| formula | case | functional | remark | ε(0/-1) − E_VBM, Ge [eV] | thermodynamic transition level (0/-1), energy below the conduction band minimum of Ge [eV] | ε(0/-1) − E_VBM, a-Al₂O₃ [eV] | Ec − E(0/-1), amorphous Al₂O₃ [eV] |
|---|---|---|---|---|---|---|---|
| interstitial H near the interface of Al2O3 on Ge(001) | 2.2 Å into the Ge from interface 2, the lower (001) face of Ge against Al2O3, bonded to 1 O at charge +1, bonded to 1 Ge at charge -1 | HSE06 | one site in one model; a metastable level; this method missed its lab check | 0.26 | 0.41 | 2.51 | 2.92 |